DFT results

We ran r²SCAN on intermetallic RuCu4Al5 (Cm) and found that its DOS within ~0.4 eV of E_F is 0.306 states/eV per atom.